crystal	symmetry	system	theory	remark	result
tetragonal Y3Rh2Sn(110) surface	No. 123	9.5 Å thick	PET-OMAD-S (machine-learned potential)	-	surface formation energy 1.03 J/m2
tetragonal Pt2CuAl	No. 123	substitutional mercury impurity at the aluminum site, 1 out of 8	DFT-HSE06	-	substitution energy E_sub 2.67 eV
tetragonal ordered Cd0.2Mg0.8O	No. 82	-	MACE-MPA-0 (machine-learned potential)	-	modulus of rigidity (Hill average) 40.33 GPa; Hill Young's modulus EH 106.5 GPa; C11 140.2 GPa; C12 68.99 GPa; C13 84.81 GPa; C33 127.3 GPa
tetragonal Ti3Sb	No. 139	neutral titanium vacancy (site 2 of 2), cell size N_atoms = 36	DFT-r2SCAN	-	DOS near EF (about ±0.4 eV) 1.016 states/eV per atom; spin polarization ratio near the Fermi energy 5.96 %; net magnetic moment of the simulation cell (spin only) 7.708 Bohr magnetons; largest atomic spin magnetic moment 0.847 Bohr magnetons
TaW3Se6Te2	Pmm2	Bi substituting for W (site 2 of 3), 1 in 6	OFR2	-	DOS near EF (about ±0.4 eV) 0.406 states/eV per atom
delafossite AgInO2	R-3m	Te substituting for In, 1 in 7	DFT-HSE06	-	substitution energy E_sub 3.96 eV
Ca5Au4Ge	P4/mmm	(110) surface, 10.0 Å film	DFT-HSE06	doubtful: it includes the strain energy of another functional's geometry	surface formation energy 0.62 J/m2
TiCu6Al6	C2/m	-	DFT-PBEsol	-	DOS near EF (about ±0.4 eV) 0.327 states/eV per atom